Computed values

YMgO (space group Cmce, #64); DFT (r2SCAN); ΔEf -2.1 eV per atom
Au2HfO5 (space group P1, #1); DFT (r2SCAN); ρ 10.17 g/cm³; energy above the convex hull of competing phases 66 meV/atom; cohesion energy 4.88 eV per atom
alpha-vanadium pentoxide (space group Pmmn, #59); r2SCAN+rVV10; bulk modulus K 79 GPa; vs measured: bulk modulus 50 GPa
CuFe2S4 (space group R3m, #160); DFT (r2SCAN); computed smallest direct band-gap energy Eg,dir 0.25 eV
Mg2IrO4 (space group Imma, #74); DFT (r2SCAN); magnetization M 0.0 Bohr magnetons per atom
KAl2SbO6 (space group Cm, #8); r2SCAN+rVV10; ρ 4.45 g/cm³; energy above the convex hull of competing phases 9 meV/atom; cohesion energy 5.43 eV per atom
CuAlSnGeAs4 (space group I-4, #82); HSE06 with spin-orbit coupling; computed band-gap energy 0.5 eV
Ti2RuO (space group C2/m, #12); DFT (r2SCAN); magnetization M 0.0 Bohr magnetons per atom
Zr5GaBi2 (space group Pnma); r2SCAN+rVV10; ρ 8.74 g/cm³; energy above the convex hull of competing phases 26 meV/atom; cohesion energy 5.31 eV per atom; density of states at the Fermi level 0.53 per eV per atom
SbI2Cl (space group P-1, #2); r2SCAN+rVV10; atomic volume 39 Å³/atom
NbO(SeO3)F (space group P1, #1); r2SCAN+rVV10; ΔEf -2.1 eV per atom
Mg2TiVN4 (space group I-4m2, #119), double counting: fixed, bands: r2scan, kelvin: 600; r2SCAN+DMFT at 600 K with a fixed double counting, paramagnetic; DMFT gap in the paramagnetic phase 0.0 eV; DMFT mass enhancement 1.44; largest long-time local moment (z component, paramagnetic DMFT) 0.47 μ_B; max. local √⟨m_z²⟩ (DMFT) 1.68 μ_B
WMo2N (space group Pmma, #51); DFT (r2SCAN); atomic volume 13 Å³/atom
Na2VO(SO4)2 (space group Cc, #9); r2SCAN+U+rVV10 (remark: the magnetic order is undecided); maximum local magnetic moment 0.71 μ_B; volume magnetization μ0M 0.00 T; magnetic energy difference ΔE = E_other − EFM (lowest-energy other order) 0.0 meV per magnetic atom
Mo6AgC (space group Cm); DFT (r2SCAN); atomic volume 15 Å³/atom
Sc2V3O6 (space group Pnma, #62); r2SCAN+U; bulk modulus K 155 GPa
Mn2Co4SiP (space group P4/mmm, #123); DFT (r2SCAN); ΔEf -0.4 eV per atom
Mo2Mn4Zn5Al2B2 (space group Cmmm); DFT (r2SCAN); atomic volume 13 Å³/atom
sodium nickel phosphate (NaNiPO4) (space group Cc, #9); r2SCAN+U; atomic volume 11 Å³/atom
Y5Ni2 (space group C2/c, #15), (20-1)-oriented surface, without spin polarization; DFT (r2SCAN); E_surf 1.2 J/m2
CrWO3 (space group R-3), (01-12) surface; r2SCAN+U; E_surf 1.6 J/m2
MoCo (space group P21/m, #11), (010)-oriented surface; DFT (r2SCAN); work function φ 4.8 eV
Pd3Sn2S2 (space group R-3m); r2SCAN+rVV10; ρ 7.72 g/cm³; energy above the convex hull of competing phases 97 meV/atom; cohesion energy 4.23 eV per atom; density of states at the Fermi level 0.39 per eV per atom
Zr8NbPb3C6 (space group P63/mcm, #193), (11-20)-oriented surface; DFT (r2SCAN); work function φ 3.4 eV